Simulation summary

With r²SCAN, we obtain for La₂NPd (Cmcm) (remark: metallic, and in good metals electrons carry most of the heat) a Pugh's ratio B/G of 2.41, a longitudinal speed of sound of 4.19 km/s, a transverse sound velocity of 2.16 km/s, a Debye-averaged speed of sound of 2.42 km/s, a ΘD of 258 K and a κ_min of 0.60 W m⁻¹ K⁻¹.
With r²SCAN+rVV10, we obtain for C₁₄H₁₂BrNO (P1̄) an effective mass of electrons at an angle of 2° to the crystallographic a axis of 2.1 m₀, an effective mass of electrons at an angle of 3° to [011̄] of 6.7 m₀ and a me* at 22° from the (010) plane normal of 47 m₀.
With r²SCAN+rVV10, we obtain for As₄NbRb₇ (Pmn2₁) an effective mass of electrons along the crystallographic a axis of 3.4 m₀, an electron m* (∥ c) of 3.4 m₀ and a me* along b of 9.7 m₀.
With r²SCAN+rVV10, we obtain for La3SbN (P63/mmc) a volume-normalised absorption cross-section of a small spherical particle in water over 400–700 nm of 17 μm²/μm³ and a volume-normalised absorption cross-section of a small spherical particle in water over 700–1350 nm of 11 μm²/μm³.
Calculations on C₃CsMnN₃ (Fm3̄m) with r²SCAN yield an average imaginary part of the interband relative permittivity (800–2500 nm) of 2.9.
With r²SCAN, we obtain for K2TeO3 (P-3) a bulk modulus K of 27 GPa.
Calculations on As₂Na₈Po (Immm) with r²SCAN+rVV10 yield an average volume per atom of 25.0 A^3/atom.
With r²SCAN, we obtain for Ba₂Pd (Pnma) an unscreened Drude plasma energy of 2.17 eV, a minimum unscreened ħω_p over polarizations of 1.54 eV, a lowest plasmon energy ħω_pl of 8.10 eV, an absorptance averaged over the solar spectrum in the opaque limit of 50 %, a fraction of daylight transmitted by a 10-nm-thick film of 44 % and a width of the photon-energy range with hyperbolic dispersion of 0.00 eV.